DFT results

Compound & Symmetry & Functional & Remark & ΔH_mix relative to SiO2 (P6222) and GeO2 (P6222) [meV/atom] \\
\hline
Si2GeO6 & C222 & r²SCAN & doubtful: the cell and its end members may not have kept one structure & 3.115 \\